Computed values

## the aqueous cleavage of the Si-O bond of SiF3-OHf(OH)3 (a cluster model of a silicate of Hf) by OH⁻, 3 further explicit waters, etchant at 1 mol/L, associative path
r2SCAN-D4/SMD//B3LYP-D4 results
remark: this method missed its lab check; the change with temperature is unreliable; the metal has fewer neighbors than in many solids, so may react far more easily than its film; the metal may hold too few waters; forms with a further bridge, which can be much lower, were left out
log10 of the Eyring rate per bond in s⁻¹ (80 °C, 1 mol/L of etchant): 6.4

## rutile SnO2 (space group No. 136), cadmium dopant on a tin site (CdSn), charge +1, spin 3/2, about C1 symmetry, nucleus: Sn with 6 O at 1.99 to 2.11 Å, 2.11 Å from the atom with the most spin
HSE06 results
remark: the isotropic part lacks core polarization
principal ¹¹⁹Sn hyperfine value (smallest in size): 48.6 MHz
principal ¹¹⁹Sn hyperfine value (middle in size): 51.1 MHz
principal ¹¹⁹Sn hyperfine value (largest in size): 54.9 MHz

## reactant complex (RC) of the protolysis Sn(OH)3Cl(g) + H2O(g) → Sn(OH)4(g) + HCl(g), singlet state
ωB97X-D3(BJ) results
entropy at 298 K and 1 bar relative to the separated reactants: -165.6 J/(mol K)
total Hirshfeld charge on the first reactant's atoms: -0.19 e

## molybdenum thermal ALD on the Mo(321) surface by alternating Mo(CO)6 and N2H4 pulses, doses: 10 Pa for 2 s then 100 Pa for 10 s, with 5 s purges
a mean-field microkinetic model on r2SCAN+rVV10//rev-vdW-DF2 (worse than guessing on published processes) results
remark: this model missed its lab check; every site acts as a step edge in the model; the model has no sink for the precursor's carbon, so any that stays limits growth; saturation is unsure, as dense layers rebuild the surface; unlimited, CVD-like growth from an endless supply of gas, with solid MoN favoured; not yet steady
net Mo growth per cycle (300 °C): 86 atoms/nm²

## IrCl3(ads) → IrCl2(ads) + Cl(ads) on Ir(111) at a C2H5 precoverage of 4.8 nm⁻², in-plane cell area 1.03 nm²
harmonic transition-state theory on RPBE//rev-vdW-DF2 results
remark: the layer rearranges into a higher form than its reference, and a lower one may exist; may be too fast, as any rise to the separated fragments isn't counted
log10 of the forward rate constant in s⁻¹ (200 °C): 7.8
log10 of the forward rate constant in s⁻¹ (300 °C): 8.7
log10 of the forward rate constant in s⁻¹ (400 °C): 9.3
log10 of the reaction probability per collision from the gas (300 °C, if the layer doesn't block it): -0.2

## RhAl (space group No. 221), silicon dopant on a rhodium site (SiRh)
RPBE on r2SCAN geometries results
remark: not checked against measurements
solution energy (against bulk Si and bulk Rh): 3.39 eV

## zinc-blende InSb (space group F-43m), Cd on In's site
HSE06 + a hydrogenic model with r2SCAN's band mass results
remark: an unsure finite-size correction; spin-orbit coupling matters here, and is left out; this method missed its lab check
transition level above valence band (0/-1): 0.02 eV
transition level below conduction band (0/-1): 0.35 eV
experiment: InSb (zincblende, F-43m): defect level above the valence band 9.86 meV, or 0.00986 eV (for Cd, acceptor), defect level above the valence band 0.01 eV (for Cd, acceptor)

## a-InGaO (In:Ga = 3:1), O atom (bonded to 3 In and 1 Ga; 3.46 Å from the defect) at interstitial H (charge -1; as a hydroxyl; nearest metals In at 2.5 Å, In at 2.6 Å, In at 2.8 Å, In at 3.0 Å and In at 3.3 Å)
r2SCAN results
remark: not checked against measurements; a learned potential made the glass; it may ionize in a larger cell; metals trap two of the electrons, and in HSE06 such forms are almost never as stable as charge +1; without the cell's charged background, about 0.2 eV higher per unit of positive charge; with the core hole its sign may differ
initial-state O 1s binding-energy shift (relative to its element's mean in the defect-free film): 1.19 eV
initial-state O 1s binding-energy shift (relative to the same atom without the defect): 0.23 eV

## rutile cell of 8 TiO2 formula units with 2 Ti replaced with Al and 1 O atom removed, lowest arrangement found, (110) film strained 50% of the way to the lattice of RuO2, space group Cm
PBEsol results
remark: not checked against measurements; the film keeps a shear from its dopants' order
strain imposed on the film's plane through the basal lattice constant (positive if tensile): -0.90 %
strain imposed on the film's plane through lattice constant c (positive if tensile): 2.48 %

## short-circuited Pd(111)/wurtzite Ga0.67Sc0.33N(0001)/Pd(111) capacitor, 8 cation monolayers (ML), ordered zigzag-chain arrangement of the rarer cation, fcc Pd lattice-matched to the film by strain, ideal abrupt interfaces, one domain, at the tail-of-P interface
r2SCAN+rVV10 results
remark: not checked against measurements
areal density of contacts from the film's N to the electrode's Pd: 10.6 per nm²
shortest length of contacts from the film's N to the electrode's Pd: 2.07 Å
mean length of contacts from the film's N to the electrode's Pd: 2.08 Å
areal density of contacts from the film's Sc to the electrode's Pd: 14.1 per nm²
shortest length of contacts from the film's Sc to the electrode's Pd: 2.69 Å
mean length of contacts from the film's Sc to the electrode's Pd: 3.38 Å

## a-InZnO (In:Zn = 1:2), In atom (bonded to 5 O; 3.20 Å from the defect) at an O vacancy holding two H (charge 0; as two H on metals; the missing O was bonded to 1 In and 3 Zn; nearest metals Zn at 1.8 Å, In at 1.8 Å, Zn at 2.2 Å, Zn at 2.7 Å and In at 3.2 Å)
LAK on r2SCAN geometries results
remark: such values missed their lab check, which had only other elements; a learned potential made the glass
quadrupole coupling C_Q of ¹¹⁵In: 265 MHz

## C dangling bond (backed by three Si) with added SH near the interface of Al2O3 on 4H-SiC(0001), interface 2 (Al2O3 on the carbon face, (000-1), of 4H-SiC), 1.1 Å into the 4H-SiC
TASK results
remark: one site in one model; a lower structure may be missing; the passivant doesn't stay bonded at the defect; the defect moves or rebonds away from this site; its depth differs with its charge; the same calculation in HSE06 missed its lab check
transition level above valence band of 4H-SiC (-1/-2): 2.44 eV

## alpha-cristobalite SiO2 (101) surface carrying 4.9 × 10¹⁴ single silanols/cm², band of the symmetric C-H stretch of CH2 bonded to C and O (3 modes per cell) at the reacting site after the step O-H* + Hf(OEt)4 → O-Hf(OEt)3* + EtOH, in-plane cell area of 1.6 nm²
PBEsol results
remark: the product may have lower forms
mean length of the stretching bonds: 1.109 Å

## substitutional N on an O site with added H near the amorphous HfO2/amorphous In3GaZn2O8 interface, 0.5 Å into the a-In3GaZn2O8 from interface 1
HSE06 results
remark: one site in one model; a metastable level; the glass itself may hold the carrier; the passivant doesn't stay bonded at the defect; this method missed its lab check
transition level above valence band of amorphous In3GaZn2O8 (+1/0): 0.40 eV

## amorphous multicomponent oxide with In, Ga and Zn cations in a mole ratio of 1:2:1, O atom (bonded to 1 In, 1 Ga and 1 Zn; 3.20 Å from the defect) at an O vacancy holding one H (charge +1; as H on metal; the missing O was bonded to 1 In and 2 Ga; nearest metals Ga at 1.9 Å, In at 2.1 Å, Ga at 2.4 Å, Zn at 2.8 Å and In at 3.6 Å)
r2SCAN results
remark: such values missed their lab check; a learned potential made the glass
quadrupole coupling C_Q of ¹⁷O: 6.54 MHz
field-gradient asymmetry η: 0.45

## TaP (space group No. 109), freestanding 1.14 nm thick membrane with (001) surface orientation, made, asymmetric slab of 8 atomic layers, ordered O adlayer (9 atoms/nm²) on the Ta-terminated top surface, 300 K, transport along the lower-conductivity in-plane <100> direction
PBEsol + non-self-consistent spin-orbit coupling on rescaled r2SCAN geometries results
remark: not checked against measurements
ballistic conductance per width (Fermi level shifted by -0.2 eV): 6.03 G₀/nm
ballistic conductance per width (Fermi level shifted by -0.1 eV): 5.32 G₀/nm
ballistic conductance per width (Fermi level shifted by +0.1 eV): 3.75 G₀/nm
ballistic conductance per width (Fermi level shifted by +0.2 eV): 3.40 G₀/nm

## Ti3AlC(001)–amorphous HfO2–Ti3AlC(001) junction, O atom (bonded to 4 Hf at 2.04 to 2.56 Å; 3.2 Å from the defect's centre; 4.5 Å into the amorphous HfO2 from the electrode's outer plane) at F on O's site (1.8 Å into the amorphous HfO2 from the electrode's outer plane) in a stack
r2SCAN results
remark: one small model of the interface; the stack's own moments are left out
Bader charge of O (ground state): -1.34 e
gain of electrons on the atom with a core hole (in the bands within about 1 eV of the Fermi level): 0.00

## a-GaZnO (Ga:Zn = 1:1), O atom (bonded to 2 Ga and 1 Zn; 3.21 Å from the defect) at an O vacancy holding two H (charge +2; as one H on metal and a hydroxyl; the missing O was bonded to 1 Ga and 2 Zn; nearest metals Ga at 1.7 Å, Zn at 2.1 Å, Zn at 2.1 Å, Zn at 2.9 Å and Zn at 3.8 Å)
HSE06 on r2SCAN geometries results
remark: such values missed their lab check; a learned potential made the glass
quadrupole coupling C_Q of ¹⁷O: 4.97 MHz

## reaction CpRh(CO)2(g) + CH3CH2OH(g) → Rh(CH3CH2O)(CO)2(g) + C5H6(g)
transition-state theory with Eckart tunneling on PW6B95-D3(BJ)//ωB97X-D3(BJ) results
remark: the same calculation in ωB97M-V missed its lab check on rates
log10 of the rate constant in cm³ molecule⁻¹ s⁻¹ (100 °C, high-pressure limit): -31.1
log10 of the rate constant in cm³ molecule⁻¹ s⁻¹ (200 °C, high-pressure limit): -27.6
log10 of the rate constant in cm³ molecule⁻¹ s⁻¹ (300 °C, high-pressure limit): -25.5
log10 of the rate constant in cm³ molecule⁻¹ s⁻¹ (400 °C, high-pressure limit): -23.9

## surface reaction MoOCl3(a) → MoOCl2(a) + Cl(a) on the Si termination of Mo3Si(110) in the presence of 17.7 preadsorbed Si atoms per nm², in-plane cell area 1.35 nm²
harmonic transition-state theory on RPBE//rev-vdW-DF2 results
remark: the surface itself rearranges; an adsorbed state may be short-lived; the layer rearranges into a higher form than its reference, and a lower one may exist; the search may have missed a lower arrangement of the layer; only an estimate, as no saddle converged
log10 of the forward rate constant in s⁻¹ (200 °C): 10.5
log10 of the forward rate constant in s⁻¹ (300 °C): 10.8
log10 of the forward rate constant in s⁻¹ (400 °C): 11.1

## amorphous In-Ga-Zn oxide (In:Ga:Zn = 3:1:2), In atom (bonded to 5 O; 3.41 Å from the defect) at an O vacancy with one H 2.8 Å away (charge -1; as H on metal; the missing O was bonded to 1 In, 1 Ga and 2 Zn; the metals nearest to the vacant site are Ga at 1.5 Å, In at 1.8 Å, Zn at 2.7 Å, Zn at 2.9 Å and Zn at 3.0 Å)
LAK on r2SCAN geometries results
remark: such values missed their lab check, which had only other elements; a learned potential made the glass; it may ionize in a larger cell; metals trap two of the electrons, and in HSE06 such forms are almost never as stable as charge +1; the sign means little, as η is near 1
quadrupole coupling C_Q of ¹¹⁵In: -143 MHz

## Ge(100)-(2×1), with one H on each dimer atom, etch step (*Ge)Ge(OH)3 + H2O(g) → *GeH + Ge(OH)4(g) (H2O breaking the last Ge-Ge back bond; once the site has reacted with 2 H2O), 1.28 nm² cell
r2SCAN+rVV10 results
remark: its k-points omit Γ, so the gap may be too wide; may include the relief of strain in an etched pit
highest occupied level of the slab (after the step, with any gaseous product gone, relative to vacuum): -4.94 eV
lowest unoccupied level of the slab (after the step, with any gaseous product gone, relative to vacuum): -3.44 eV

## amorphous multicomponent oxide with In, Ga and Zn cations in a mole ratio of 1:3:6, O atom (bonded to 1 Ga and 2 Zn; 3.91 Å from the defect) at interstitial H (charge -1; as a hydroxyl; nearest metals Zn at 2.6 Å, Zn at 2.6 Å, Zn at 2.6 Å, Ga at 2.6 Å and Zn at 2.8 Å)
r2SCAN results
remark: not checked against measurements; a learned potential made the glass; it may ionize in a larger cell; metals trap two of the electrons, and in HSE06 such forms are almost never as stable as charge +1; includes a lasting rearrangement of the glass; without the cell's charged background, about 0.2 eV higher per unit of positive charge; with the core hole its sign may differ
initial-state O 1s binding-energy shift (relative to its element's mean in the defect-free film): -0.69 eV
initial-state O 1s binding-energy shift (relative to the same atom without the defect): -0.31 eV

## wurtzite AlN, scandium dopant on an aluminum site adjacent to a lithium dopant on an aluminum site (ScAl–LiAl), charge +1, spin 3/2, about Cs symmetry, nucleus: Sc with 4 N at 2.03 to 2.08 Å, part of the defect, 3.02 Å from the atom with the most spin
DD-PBE0 on HSE06 geometries results
remark: transition-metal guests' couplings missed their lab check
isotropic ⁴⁵Sc hyperfine coupling a: 0.64 MHz
axial ⁴⁵Sc hyperfine coupling b (A∥ = a + 2b): 1.22 MHz

## CuI dissociation (CuI* → Cu* + I*) on Al-terminated θ-CuAl2(001) carrying 21.9 preadsorbed Cu per square nanometre, in-plane cell area 1.46 nm²
optB88-vdW//rev-vdW-DF2 results
remark: the same calculation in rev-vdW-DF2 missed its lab check on clean surfaces' barriers; the layer has a lower arrangement that the search missed; the barrier may be far too high, as the path may not begin at the reactant's lowest pose; the surface itself rearranges; counts from the reactant's rearranged layer; the top may be too high, as its layer is in a higher form than the reactant's; the layer is metastable; the top lies below the separated reactants or products
energy of the transition state relative to the gas-phase reactant: -2.61 eV
energy of the transition state less that on the clean surface, both relative to the gas: 0.29 eV

## α-AlF3(11-20), ligand transfer F* + Si(CH3)4 → CH3* + SiF(CH3)3, which hands CH3 to a top Al atom (originally bonded to 5 F), 1.39 nm² cell
RPBE//r2SCAN+rVV10 results
remark: not checked against measurements
energy of the most strongly bound state found (relative to the separated reactants): -0.22 eV
reaction energy (from the most strongly bound state found to the separated products): 0.48 eV

## aqueous oxidation of the Si-B bond of SiF3-BH3⁻ (a cluster model of boron-doped silicon) by peracetic acid, with 3 extra water molecules treated explicitly, 1 mol L⁻¹ etchant, oxidation via a multistep mechanism
ωB97M-V/SMD//B3LYP-D4 results
remark: this method missed its lab check
Gibbs energy barrier at 25 °C (largest rise from the reactants or any minimum reached first): 116.4 kJ/mol
log10 of the Eyring rate per bond in s⁻¹ (25 °C, 1 mol/L of etchant): -7.6
log10 of the second-order Eyring rate constant per bond in L mol⁻¹ s⁻¹ (25 °C, dilute limit): -7.6

## Mn substituting for Mo at the tetragonal MoSi2(110)/Ti-terminated TiN(111) coincidence interface, minimum-energy site, areal solute density 1/0.71 nm⁻², commensurate 4:9 surface cells, θ = 0.1°, ε(TiN) = 0.9%, 0.6%
r2SCAN results
remark: an idealized interface, with no sites tried inside the TiN
shortest Mn-Si distance from the solute: 2.42 Å
shortest Mn-Ti distance from the solute: 2.51 Å
shortest Mn-Mo distance from the solute: 3.09 Å
Bader charge of the Mn solute: 0.00 e
Hirshfeld magnetic moment of the Mn solute: 1.99 μB
Voronoi volume of the Mn solute: 13.2 Å³

## Si4O5N2 in non-crystalline form, reaction Si-N + HBr → Si-Br + H-N of one molecule with one Si-N bond, at one 1.75 Å bond picked for a low transition state, with the attacked Si bonded to 2 O and 2 N, and the leaving N to 3 Si at angles of 115° and 129° to the bond, at the transition state
r2SCAN+rVV10 results
remark: a learned potential made the glass; the attacked bond doesn't fully break
imaginary wavenumber with the rest of the glass held still: 511 cm-1
distance from the attacked Si to the leaving N: 1.82 Å
distance from the attacked Si to the molecule's Br: 3.29 Å
distance from the molecule's Br to the transferred H: 1.72 Å
distance from the leaving N to the transferred H: 1.30 Å

## bare monoclinic HfO2(001), Mo atom (in F4Mo; bonded to 4 F, and to 2 O of the surface) of reacted MoF6 (split into F4Mo (on Hf and O) and 2 × F (on Hf)), coverage 0.95 per nm²
PBEsol ΔSCF on r2SCAN+rVV10 geometries results
remark: not checked against measurements; the surface is metastable, as it has a lower form; other products may be lower; less sure, as electrons probably drifted into a level that the hole pulls down; less sure for a transition metal in a compound
core-level Mo 3d5/2 binding-energy shift (relative to Mo bonded to 6 F in gaseous MoF6): -3.52 eV

## HfSiO4 (space group I41/amd), Al on Si's site next to P on Si's site, charge -1, spin 1/2, about C1 symmetry, nucleus: Si with 4 O at 1.62 to 1.63 Å, 5.5 Å from the atom with the most spin
PBEsol on HSE06 geometries results
remark: this charge is never the stable one; the isotropic part lacks core polarization
isotropic ²⁹Si hyperfine coupling a: -2.18 MHz
axial ²⁹Si hyperfine coupling b (A∥ = a + 2b): -0.23 MHz

## reaction 1/2 [ScBr3]2(g) + 7/2 Si2Cl6(g) → ScSi(s) + 3 SiBrCl3(g) + 3 SiCl4(g)
CCSD(T) with measured sublimation enthalpies and rev-vdW-DF2's formation energy of the solid results
reaction enthalpy at 298 K: 0.88 eV